Calculated properties

thin melt-quenched SiOCH film on fcc Rh(111), 55×10¹⁸ atoms/m² layer, arithmetic mean of 2 samples, lateral supercell area 100 Å² / r2SCAN (remark: not checked against measurements; a learned potential made the layer) / k∥-conserving fraction of electron reflection 0.36 / probability of electron reflection into another band 0.47
In3Pd2 (P-3m1, #164) / r2SCAN / unit cell dimension a 4.562 angstrom / cell parameter along the c axis 5.541 angstrom [lab value: a = 4.52, c = 5.49 Å (D5_13)]